Computed values

| Crystal | Space group | Case | Theory | Remark | Result |
|---|---|---|---|---|---|
| Hf3IrAu2Al3 | #157 | neutral iridium on the aluminum site, 27 atoms/cell | DFT-HSE06 | - | density of states within about 0.4 eV of the Fermi level 0.453 states/eV per atom |
| TiMo2CrC4 | #25 | - | DFT-r2SCAN | - | density of states within about 0.4 eV of the Fermi level 0.459 states/eV per atom; spin polarisation near the Fermi level -3.87 %; largest spin moment on one atom 0.355 μB |
| Ti2WCu | #123 | - | r2SCAN+rVV10 | - | density of states within about 0.4 eV of the Fermi level 0.942 states/eV per atom |
| Pt2Cu | #156 | gold substituting for copper (next to 3 Cu and 9 Pt), 1 out of 12 | DFT-r2SCAN | - | density of states within about 0.4 eV of the Fermi level 0.778 states/eV per atom |
| SrMg3Cu8 | P3m1 | Zn substituting for Cu (next to 6 Cu, 3 Mg and 3 Sr), 1 in 24 | BLYP | - | density of states within about 0.4 eV of the Fermi level 0.375 states/eV per atom |
| Ti10PdPt | C2/m | - | r2SCAN-L | - | density of states within about 0.4 eV of the Fermi level 1.368 states/eV per atom |
| NiCu2In | #123 | tin substituting for indium, 1 out of 8 | DFT-PBEsol | - | density of states within about 0.4 eV of the Fermi level 0.454 states/eV per atom |
| Ti3VWC5 | #160 | neutral vanadium-site vacancy, 40 atoms/cell | DFT-HSE06 | - | density of states within about 0.4 eV of the Fermi level 0.200 states/eV per atom |
| Ni5Al3 | Pbam | - | r2SCAN+rVV10 | - | density of states within about 0.4 eV of the Fermi level 0.435 states/eV per atom |
| WSnTe4 | P1 | - | rVV10 | - | density of states within about 0.4 eV of the Fermi level 0.604 states/eV per atom; shear modulus (Hill average) 12.37 GPa; Young's modulus (Hill average) 32.95 GPa; Poisson's ratio (Hill average) 0.332 |
| Ba4GaO | #31 | neutral barium-site vacancy (13-fold site), 24 atoms/cell | optPBE-vdW | doubtful: a label or description may not fit the structure that was computed | density of states within about 0.4 eV of the Fermi level 0.995 states/eV per atom |
| TaMoS2Te2 | - | two-dimensional structure | DFT-r2SCAN | - | density of states within about 0.4 eV of the Fermi level 0.581 states/eV per atom |
| Sc4AuZn3 | #123 | - | DFT-PBEsol | - | density of states within about 0.4 eV of the Fermi level 0.802 states/eV per atom |
| ZrTaMo2S8 | Pmm2 | W substituting for Mo (site 1 of 2), 1 in 4 | r2SCAN+D3(BJ) | - | density of states within about 0.4 eV of the Fermi level 0.459 states/eV per atom |
| Pt3Si | #62 | - | r2SCAN+rVV10 | - | density of states within about 0.4 eV of the Fermi level 0.298 states/eV per atom |
| CaZn2Ga3 | #191 | nickel substituting for zinc, 1 out of 12 | DFT-r2SCAN | - | density of states within about 0.4 eV of the Fermi level 0.307 states/eV per atom |